Simulation summary

With r2SCAN+rVV10//rev-vdW-DF2, we obtain for the reaction MoO(acac)2(OH)* + H* → MoO(acac)2* + H2O* on Mo(321) (acac: acetylacetonate) (remark: this method puts whole depositions too far uphill) a ΔE_rxn (species adsorbed separately) of 0.85 eV.
Calculations on HfO2 (polar orthorhombic Pca2₁) doped with Al on 6.25% of the cation sublattice and charge-balanced by vacancies on 1.56% of O sites ((111) film at +1% biaxial strain, one quasi-random Hf30Al2O63 cell, single domain, axis 1 the long one and 3 along the polarization as counted from fluorite) with DFT (LDA) (remark: not checked against measurements) yield a clamped-film piezoelectric coefficient d33,f along the film normal of -1.18 pm/V.